Computed values

1. TaTi2O6 in P42/mnm: r2SCAN volume 11.0 Å³/atom
2. Cr2Mn3O8 in R-3m: r2SCAN volume 11.0 Å³/atom